Calculated properties

| crystal | space group | case | functional | γ$_{surf}$ [J/m2] |
|---|---|---|---|---|
| SnZrS$_{3}$ | Pnma, #62 | (010)-oriented surface, 5.5-Å-thick slab | r2SCAN+D3(BJ) | 0.76 |